Computed values

Compound, Space group, Method, Result
AgBiSnS4, Imma, HSE06, calculated band gap 0.80 eV
K2S5, P212121, r²SCAN+rVV10 shifted to the HSE06 gap, refractive index at long wavelengths 2.14; electronic permittivity 4.57; refractive index at 589 nm 2.28; birefringence at long wavelengths 0.096; birefringence at 589 nm 0.113; onset of direct absorption at 1 per μm 2.81 eV
RbTaMoO6, Imma, HSE06, calculated band gap 3.46 eV
Ca2HgSb, Amm2, r²SCAN+rVV10, wavelength (dip in reflectance) 430 nm; reflectance (dip in reflectance) 39 %